When B substituting for Si at the type-B CoSi₂(111)/Si(111) interface (impurity sheet density 1.95×10¹⁴ cm⁻²) is calculated with HSE (remark: another sort of site lies lower; the Fermi level reaches a band edge; a lone dopant may differ; an idealized interface; the same calculation in r2SCAN failed its lab check), the barrier height for electrons (ΦB,n) is 1.16 eV and the p-type Schottky barrier height is 0.00 eV. When Fe₃Ga on a β-Ga₂O₃(100) substrate is calculated with r²SCAN with HSE06 band edges (remark: this method failed its lab check), the n-type Schottky barrier height is 0.45 eV and the p-type Schottky barrier height is 3.74 eV. When Al₂O₃(100) (C2/m)/SrGeTeO₆(112̄0) (P312) is calculated with r²SCAN+rVV10 with HSE06 band edges, the VBM of Al₂O₃ relative to SrGeTeO₆ is 0.99 eV and the CBM of Al₂O₃ relative to SrGeTeO₆ is 2.39 eV. When Pm-3n V3Ge(100) on P-421m AgYTe2(100) is calculated with r²SCAN+rVV10 with HSE06 band edges (remark: this method failed a lab check: a barrier's change between two metals on one substrate), the n-type Schottky barrier height is 0.55 eV and the p-type Schottky barrier height is 0.89 eV. When Pn-3m Cu2O(110) on Pnma SnS(100) is calculated with r²SCAN+rVV10, the W_sep is 1.01 J/m2, the shortest nearest-neighbour distance across the interface is 2.14 Å and the interfacial dipole is 0.45 eV. We ran r²SCAN on ScRu on AlN(10-10) and found that its interface energy per unit area is 1.03 J/m2. When As segregated at the SiO₂/Si(111) interface on the Si site, graded interface model (impurity sheet density 1.95×10¹⁴ cm⁻²) is calculated with r²SCAN (remark: a nearly equal site gives another shift; an idealized interface; this method failed its lab check), the dopant segregation energy (interface minus Si bulk) is -0.01 eV. When an AlSb/InGaSb (6.25% In) heterostructure grown on GaAs₀.₁₈₇₅Sb₀.₈₁₂₅(001) is calculated with HSE06+SOC, the CBM of In₀.₀₆₂₅Ga₀.₉₃₇₅Sb relative to AlSb is -0.281 eV, the VBM of AlSb relative to In₀.₀₆₂₅Ga₀.₉₃₇₅Sb is -0.476 eV, the calculated band gap of AlSb is 1.316 eV and the calculated band gap of In₀.₀₆₂₅Ga₀.₉₃₇₅Sb is 0.559 eV. When AgGaTe₂(103) (I4̄2d)/MoSe₂(0001) (P6₃/mmc) is calculated with r²SCAN+rVV10 with HSE06 band edges, the VBM of AgGaTe₂ relative to MoSe₂ is 0.29 eV and the CBM of AgGaTe₂ relative to MoSe₂ is -0.05 eV. When TaTe₂(201̄) (C2/m) on top of TiB(101) (Pnma) is calculated with r²SCAN+rVV10, the W_sep is 2.17 J/m2, the shortest nearest-neighbour distance across the interface is 2.67 Å and the contact potential difference Φ(TaTe₂) − Φ(TiB) is 1.06 eV. When an AlPSb (37.5% Sb)/GaAs heterostructure grown on GaAs(001) is calculated with HSE06+SOC, the CBM of GaAs relative to AlP₀.₆₂₅Sb₀.₃₇₅ is 0.045 eV, the VBM of AlP₀.₆₂₅Sb₀.₃₇₅ relative to GaAs is -0.038 eV, the calculated band gap of AlP₀.₆₂₅Sb₀.₃₇₅ is 1.298 eV and the calculated band gap of GaAs is 1.304 eV. We ran r²SCAN+rVV10 on HfB₂(101̄1) (P6/mmm) on top of ZnCl₂(010) (Pna2₁) (remark: this method failed a lab check: work of separation) and found that its W_sep is 1.11 J/m2. We ran r²SCAN+rVV10 with HSE06 band edges on Pnnm FeAs2(010) on P63/m Si3N4(10-10) and found that its VBM of FeAs₂ relative to Si₃N₄ is 0.70 eV and its CBM of FeAs₂ relative to Si₃N₄ is -3.76 eV. We ran r²SCAN+rVV10 on MoO₂(100) (P4₂/mnm) on top of Ba₄As₂O(101) (I4/mmm) (remark: this method failed a lab check: work of separation) and found that its W_sep is 1.02 J/m2. When the a-La₀.₅Sm₀.₅O₁.₀₉N₀.₂₇/Si interface is calculated with dielectric-dependent PBE0 (remark: a learned potential made the glass; this method failed its lab check; 4f levels left out), the calculated energy gap of the insulator is 3.402 eV. We ran r²SCAN+rVV10 on YOF(0001) (R3̄m) on top of CaI₂(0001) (P3̄m1) and found that its W_sep is 0.19 J/m2, its shortest nearest-neighbour distance across the interface is 3.11 Å and its interfacial dipole is 0.15 eV. We ran r²SCAN+rVV10 with HSE06 band edges on corundum-type Al₂O₃(011̄2) with a Ga(010) overlayer and found that its n-type Schottky barrier height is 3.78 eV. When Pt(111) (Fm3̄m) on top of ScB₂(0001) (P6/mmm) is calculated with r²SCAN+rVV10, the W_sep is 5.64 J/m2, the shortest nearest-neighbour distance across the interface is 2.52 Å and the contact potential difference Φ(Pt) − Φ(ScB₂) is 1.82 eV. When C in place of N at the interface of TiN(111) on GaN(10-10) (3.03×10¹⁴ per cm²) is calculated with r²SCAN (remark: a lone dopant may differ; an idealized interface; this method failed its lab check on Si and Ge), the dopant-induced shift of the electron Schottky barrier is 0.19 eV. We ran r²SCAN+rVV10 on ZnGa₂O₄(100) (Fd3̄m) on top of KMnF₃(100) (Pm3̄m) and found that its W_sep is 1.35 J/m2, its shortest nearest-neighbour distance across the interface is 1.88 Å and its interfacial dipole is 1.94 eV. When Ba₂TiSi₂O₈(100) (P4bm) on top of Ga₂O₃(0001) (R3̄c) is calculated with r²SCAN+rVV10, the W_sep is 1.22 J/m2, the shortest nearest-neighbour distance across the interface is 1.83 Å and the interfacial dipole is -0.74 eV. When ScZn₁₂ on an AlN(0001̄) substrate is calculated with r²SCAN with HSE06 band edges (remark: this method failed its lab check), the n-type Schottky barrier height is 3.08 eV and the p-type Schottky barrier height is 2.53 eV. We ran HSE06+SOC on a Zn₀.₈₇₅Cd₀.₁₂₅S₀.₆₂₅Te₀.₃₇₅/Hg₀.₂₅Zn₀.₇₅S₀.₆₂₅Se₀.₃₇₅ heterostructure grown on GaAs(001) and found that its CBM of Hg₀.₂₅Zn₀.₇₅S₀.₆₂₅Se₀.₃₇₅ relative to Zn₀.₈₇₅Cd₀.₁₂₅S₀.₆₂₅Te₀.₃₇₅ is -0.565 eV, its VBM of Zn₀.₈₇₅Cd₀.₁₂₅S₀.₆₂₅Te₀.₃₇₅ relative to Hg₀.₂₅Zn₀.₇₅S₀.₆₂₅Se₀.₃₇₅ is 0.538 eV, its calculated band gap of Zn₀.₈₇₅Cd₀.₁₂₅S₀.₆₂₅Te₀.₃₇₅ is 1.869 eV and its calculated band gap of Hg₀.₂₅Zn₀.₇₅S₀.₆₂₅Se₀.₃₇₅ is 1.842 eV. We ran r²SCAN with hybrid band edges on amorphous P0.6Zr0.4O2.3 on 4H-SiC (remark: a learned potential made the glass) and found that its VBO (barrier for holes) is 2.39 eV. We ran HSE06+SOC on a CdMgSe (62.5% Cd)/Hg₀.₆₂₅Zn₀.₃₇₅S₀.₁₈₇₅Se₀.₆₂₅Te₀.₁₈₇₅ heterostructure grown on InP(001) and found that its CBM of Hg₀.₆₂₅Zn₀.₃₇₅S₀.₁₈₇₅Se₀.₆₂₅Te₀.₁₈₇₅ relative to Cd₀.₆₂₅Mg₀.₃₇₅Se is -0.830 eV, its VBM of Cd₀.₆₂₅Mg₀.₃₇₅Se relative to Hg₀.₆₂₅Zn₀.₃₇₅S₀.₁₈₇₅Se₀.₆₂₅Te₀.₁₈₇₅ is -0.697 eV, its calculated band gap of Cd₀.₆₂₅Mg₀.₃₇₅Se is 2.056 eV and its calculated band gap of Hg₀.₆₂₅Zn₀.₃₇₅S₀.₁₈₇₅Se₀.₆₂₅Te₀.₁₈₇₅ is 0.529 eV. When VH₂(111) (Fm3̄m) on top of GaAs(111)B (F4̄3m) is calculated with r²SCAN+rVV10, the shortest nearest-neighbour distance across the interface is 2.15 Å and the interfacial dipole is -1.16 eV. When monolayer phosphorene on Os(10-10) is calculated with r²SCAN+rVV10 with HSE06 band edges (remark: the sheet didn't stay whole; this method failed a lab check: a barrier's change between two contacts, against spectra), the n-type Schottky barrier height is 0.803 eV and the p-type Schottky barrier height is 0.715 eV. When a ZnSTe (81.25% Te)/AlAsSb (43.75% Sb) heterostructure grown on InP(110) is calculated with HSE06+SOC, the VBM of ZnS₀.₁₈₇₅Te₀.₈₁₂₅ relative to AlAs₀.₅₆₂₅Sb₀.₄₃₇₅ is -0.171 eV, the calculated band gap of ZnS₀.₁₈₇₅Te₀.₈₁₂₅ is 1.881 eV and the calculated band gap of AlAs₀.₅₆₂₅Sb₀.₄₃₇₅ is 1.565 eV. When AgAlS₂(110) (I4̄2d) contacted by Bi(0001) (R3̄m) is calculated with r²SCAN+rVV10 with HSE06 band edges (remark: this method failed a lab check: a barrier's change between two metals on one substrate), the n-type Schottky barrier height is 1.35 eV and the p-type Schottky barrier height is 1.84 eV. When C_Si at the Ti₅Si₃(101̄1)/Si(001) interface (impurity sheet density 1.69×10¹⁴ cm⁻²) is calculated with HSE (remark: another sort of site lies lower; the contact is strongly strained; a lone dopant may differ; an idealized interface; the same calculation in r2SCAN failed its lab check), the substitutional impurity energy in the bulk of the silicon, referenced to the principal interfacial site is 1.14 eV, the dopant energy on the Si lattice site in the third Si atomic layer from the interface, relative to the primary interface site is 0.42 eV, the energy difference (Si site in the 3rd atomic plane of Ti₅Si₃ minus main interface site) is 0.00 eV, the relative energy of the interface interstitial (main interface site as zero) is -0.69 eV and the E_rel (Si site, Ti₅Si₃ interior, main interface site = 0) is 1.41 eV. We ran r²SCAN+rVV10 on Cs₂PtCl₆(100) (Fm3̄m) on top of InPO₄(011) (Cmcm) and found that its W_sep is 0.19 J/m2, its shortest nearest-neighbour distance across the interface is 2.54 Å and its interfacial dipole is -1.12 eV. When Pnma SnSe(100) on F-43m ZnSe(110) is calculated with r²SCAN+rVV10 with HSE06 band edges, the VBM of SnSe relative to ZnSe is 1.41 eV and the CBM of SnSe relative to ZnSe is 0.05 eV.